Calculated properties

| Crystal | System | Method | Lattice parameter a [angstrom] | b-axis lattice constant [angstrom] | Height difference Δz between the highest and lowest atoms [angstrom] | Mean dopant–neighbour distance over the 3 closest atoms [angstrom] | ΔA_atom/A_atom [%] |
|---|---|---|---|---|---|---|---|
| Hf2PtSe3Te3 | S substitutional on Se (SSe) (site 2 of 3) in a sheet, substituted fraction x = 1/9 | DFT-r2SCAN | 3.876 | 19.61 | 3.673 | 2.489 | -0.583 |